DFT results

Compound  System  Method  Result
B11 TiAg(100) surface  TiAg-terminated, with TiAg beneath  r²SCAN  outward shift δz of outer Ti atoms with respect to mid-slab -0.14 angstrom; outward shift δz of outer Ag atoms with respect to mid-slab -0.01 angstrom
orthorhombic Ba2SiO4(101) surface  terminated by 2 O, with Ba beneath  r²SCAN  outward shift δz of outer O atoms with respect to mid-slab -0.21 angstrom
meyerhofferite (CaB3O3(OH)5·H2O)  (001) surface, H-terminated, with H and O3H2 beneath  r2SCAN+rVV10  outward shift δz of outer H atoms with respect to mid-slab 0.07 angstrom
B1 ThSb(100) surface  ThSb-terminated, with ThSb beneath  r2SCAN+rVV10  outward shift δz of outer Sb atoms with respect to mid-slab 0.24 angstrom; outward shift δz of outer Th atoms with respect to mid-slab -0.20 angstrom